{"formula": "MgTlIn", "sg": "No. 189", "xc": "DFT (r2SCAN)", "calculated band gap [eV]": 0.00}